First-principles data

Compound & Symmetry & System & Theory & Result \\
\hline
TaSn2S4Se2 & C2/m & - & TM & density of states within about 0.2 eV of the Fermi level 0.216 states/eV per atom \\
Zr2PtIr3Si4 & P-4m2 & on the lattice of Zr2PtNi3Si4 & r²SCAN & density of states within about 0.2 eV of the Fermi level 0.331 states/eV per atom; shear modulus (Hill average) 84.58 GPa; Young's modulus (Hill average) 234.9 GPa; elastic constant C11 429.9 GPa; elastic constant C12 281.1 GPa; elastic constant C13 318.2 GPa \\
SrPd$_2$In & #51 & - & r²SCAN & density of states within about 0.2 eV of the Fermi level 0.378 states/eV per atom; energy relative to the P63/mmc structure 27.57 meV/atom \\
In$_3$P$_2$As & #139 & - & LDA & density of states within about 0.2 eV of the Fermi level 0.533 states/eV per atom \\
Ag$_5$Si & #38 & - & rMS-RPBEl & density of states within about 0.2 eV of the Fermi level 0.308 states/eV per atom \\
AuSe & #87 & - & WC & density of states within about 0.2 eV of the Fermi level 0.288 states/eV per atom \\
C15 ZrCo2 & Fd-3m & - & mBEEF & density of states within about 0.2 eV of the Fermi level 1.206 states/eV per atom \\
Mg$_3$Pd$_4$Sn$_2$ & #164 & - & revTPSS & density of states within about 0.2 eV of the Fermi level 0.302 states/eV per atom \\
Lu$_3$S$_4$ & #12 & - & PBEsol+SOC & density of states within about 0.2 eV of the Fermi level 0.239 states/eV per atom \\
Zr$_2$Si & #140 & -1.2% uniaxial strain along [110] & r²SCAN & density of states within about 0.2 eV of the Fermi level 0.481 states/eV per atom; energy relative to the unstrained cell 1.866 meV/atom; uniaxial stress, positive in tension -2.519 GPa \\
Ru$_3$Ge & #225 & on the lattice of Fe3Ge & LDA (VWN) & density of states within about 0.2 eV of the Fermi level 1.348 states/eV per atom; mean Fermi velocity 2.452 10⁵ m/s; largest spin moment on one atom 0.000 μB \\
WSn$_2$S$_3$Te$_2$Se & #8 & - & r2SCAN+rVV10 & density of states within about 0.2 eV of the Fermi level 0.515 states/eV per atom \\
NbIr2Cu3Al2 & P3m1 & - & rSCAN & density of states within about 0.2 eV of the Fermi level 0.490 states/eV per atom \\
IrCo$_2$NiAl$_4$ & #166 & - & HSE & density of states within about 0.2 eV of the Fermi level 0.193 states/eV per atom; spin polarisation near the Fermi level 1.18 %; largest spin moment on one atom 1.407 μB \\
Ta2SnSe4 & Imm2 & - & SOGGA & density of states within about 0.2 eV of the Fermi level 0.378 states/eV per atom \\
FeNi$_5$ & #123 & +2% biaxial strain in the (001) plane & HSEsol & density of states within about 0.2 eV of the Fermi level 0.451 states/eV per atom; spin polarisation near the Fermi level -49.66 %; largest spin moment on one atom 3.210 μB \\
In$_3$Se$_4$ & #166 & -2.4% uniaxial strain along [1-100] & HSE06+D3(BJ) & density of states within about 0.2 eV of the Fermi level 0.147 states/eV per atom; energy relative to the unstrained cell 3.410 meV/atom; uniaxial stress, positive in tension -1.996 GPa \\
TiTa$_2$Ge$_2$ & #127 & - & WC & density of states within about 0.2 eV of the Fermi level 0.343 states/eV per atom \\
Li$_2$PbSi & #216 & - & mTASK & density of states within about 0.2 eV of the Fermi level 0.217 states/eV per atom; mean Fermi velocity 5.641 10⁵ m/s \\
Ag$_2$CuGeSe$_4$ & #82 & - & GGA-PBEsol & density of states within about 0.2 eV of the Fermi level 0.626 states/eV per atom \\
ScNbCoSi$_2$ & #12 & - & r²SCAN & density of states within about 0.2 eV of the Fermi level 0.627 states/eV per atom \\
Nb$_4$Ga$_3$ & #191 & +1% uniaxial strain along [1-100] & HSE & density of states within about 0.2 eV of the Fermi level 0.468 states/eV per atom \\
Y2AsBi & P4/mmm & - & HSE03 & density of states within about 0.2 eV of the Fermi level 0.077 states/eV per atom \\
NiAg6Al & P4/mmm & - & MN12-SX & density of states within about 0.2 eV of the Fermi level 0.301 states/eV per atom \\